Task: estimate the WC result for SrZrO2Te (P4mm) (remark: doubtful).
Answer: harmonic mean of the directional hole effective masses 0.788 m_0

Q: What does PBEsol+D3 give for tetragonal Li2Be2PBi (P4mm)?
A: The harmonic mean of the directional hole effective masses is 0.229 m_0.

Task: estimate the r²SCAN result for monoclinic ZnB2O4 (zinc metaborate) (C2/c).
Answer: harmonic mean of the directional hole effective masses 1.590 m_0

Task: estimate the r²SCAN result for hexagonal Na2K4AsP (P-6m2).
Answer: harmonic mean of the directional hole effective masses 0.901 m_0

Task: estimate the MS-PBEl result for In3Ga2Al2P7 (R3m).
Answer: harmonic mean of the directional hole effective masses 0.260 m_0

Task: estimate the DFT-LDA result for monoclinic BiLaRb2TeS3 (Pm) (remark: doubtful).
Answer: harmonic mean of the directional hole effective masses 1.103 m_0

Q: What does GGA-PBEsol give for hexagonal Sr3Ba3B2P2O6 (P-6m2) (remark: doubtful)?
A: The harmonic mean of the directional hole effective masses is 0.907 m_0.

Task: estimate the LDA (VWN) result for monoclinic TiHfZn2N4 (P2/m) (remark: doubtful).
Answer: harmonic mean of the directional hole effective masses 0.345 m_0

Q: What does vdW-DF3-opt1 give for Ti2N2O (I4/mmm) (remark: doubtful)?
A: The harmonic mean of the directional hole effective masses is 0.514 m_0.

Q: What does DFT-LDA give for trigonal Zn3Cd3S4Se2 (P3m1)?
A: The harmonic mean of the directional hole effective masses is 0.302 m_0.

Task: estimate the r²SCAN+D3(BJ) result for orthorhombic In3BP3Sb (Amm2).
Answer: harmonic mean of the directional hole effective masses 0.128 m_0

Q: What does optB88-vdW give for tetragonal GaInK2S4 (I-4)?
A: The harmonic mean of the directional hole effective masses is 0.775 m_0.

Q: What does GGA-PBEsol give for tetragonal Al2InScN4 (P-4m2)?
A: The harmonic mean of the directional hole effective masses is 0.997 m_0, the G_VRH is 68.08 GPa, the Hill-averaged Young's modulus is 179.9 GPa, the C11 is 299.6 GPa and the C12 is 64.09 GPa.

Task: estimate the DFT-LDA result for rhombohedral CdBaSe2O6 (R-3).
Answer: harmonic mean of the directional hole effective masses 2.442 m_0

Q: What does mTASK give for InAlSe3 (C2/m)?
A: The harmonic mean of the directional hole effective masses is 1.456 m_0.

Task: estimate the DFT-LDA result for rhombohedral TlCaSCl (R3m).
Answer: harmonic mean of the directional hole effective masses 0.572 m_0, G_VRH 16.63 GPa, Hill-averaged Young's modulus 43.57 GPa, C11 61.72 GPa and C12 27.02 GPa

Q: What does TM give for monoclinic IrCdRbBr4Cl2 (C2)?
A: The harmonic mean of the directional hole effective masses is 2.282 m_0 and the ΔE_mix vs. P312 RbCdIrCl6 and P312 RbCdIrBr6 is -2.338 meV per atom.

Task: estimate the GGA-PBEsol result for cubic SnIrV (F-43m) (remark: doubtful).
Answer: harmonic mean of the directional hole effective masses 0.423 m_0

Q: What does r²SCAN give for monoclinic CuBaSi2P3 (P2_1/m)?
A: The harmonic mean of the directional hole effective masses is 0.571 m_0.

Task: estimate the r²SCAN result for tetragonal SnGeSeTe (P4mm).
Answer: harmonic mean of the directional hole effective masses 0.106 m_0

Task: estimate the optPBE-vdW result for monoclinic ScYS3 (C2/m).
Answer: harmonic mean of the directional hole effective masses 1.080 m_0, highest zone-center phonon frequency of the computed cell 329.2 1/cm and ΔE_mix vs. P-3m1 Sc2S3 and P-3m1 Y2S3 14.40 meV per atom

Task: estimate the rVV10 result for triclinic Sb2N2TeSe (P-1).
Answer: harmonic mean of the directional hole effective masses 0.246 m_0 and highest zone-center phonon frequency of the computed cell 2295 1/cm

Task: estimate the N12 result for monoclinic Li2KCsO2 (Cm) (remark: doubtful).
Answer: harmonic mean of the directional hole effective masses 3.423 m_0

Q: What does r²SCAN give for LiYS2 (R3m)?
A: The harmonic mean of the directional hole effective masses is 0.640 m_0.

Task: estimate the r²SCAN result for Rb2InBiCl6 (R3).
Answer: harmonic mean of the directional hole effective masses 0.348 m_0

Q: What does GGA-PBEsol give for rhombohedral Zn5S3SeTe (R3m) (remark: doubtful: the gap is so narrow that the bands may be inverted)?
A: The harmonic mean of the directional hole effective masses is 0.245 m_0.

Q: What does HSE give for tetragonal Mg2NaRbAs2 (P4mm) (remark: doubtful)?
A: The harmonic mean of the directional hole effective masses is 0.605 m_0.

Task: estimate the GGA-PBEsol result for orthorhombic Sn2Cs2Br5Cl (Pmc2_1).
Answer: harmonic mean of the directional hole effective masses 1.129 m_0 and highest zone-center phonon frequency of the computed cell 175.6 1/cm

Task: estimate the optB88-vdW result for orthorhombic Zn3HgTe4 (Pmm2).
Answer: harmonic mean of the directional hole effective masses 0.115 m_0

Q: What does GGA-PBEsol give for CsZnAs (P63/mmc)?
A: The harmonic mean of the directional hole effective masses is 0.076 m_0, the G_VRH is 22.38 GPa, the Hill-averaged Young's modulus is 54.91 GPa, the C11 is 86.16 GPa and the C12 is 26.50 GPa.

Q: What does v2-sregTM give for monoclinic Zn2MgPbSe2Te2 (Cm)?
A: The harmonic mean of the directional hole effective masses is 0.678 m_0.

Q: What does r²SCAN give for K4Pd2Te3Se (Cm) (remark: doubtful)?
A: The harmonic mean of the directional hole effective masses is 0.572 m_0.